[DFT-r2SCAN] monoclinic PtCu2Au8 (C2/m): energy of formation = -0.01 eV per atom